{"formula": "monoclinic AgAu₃Sn (1 1 0)", "sg": "C2/c, No. 15", "case": "9.1 Å film", "xc": "r2SCAN", "calculated band gap [eV]": 0.0}
{"formula": "Y5S6", "sg": "C2/m", "case": "(010) surface, 11.5 Å film", "xc": "HSE06", "calculated band gap [eV]": 0.0}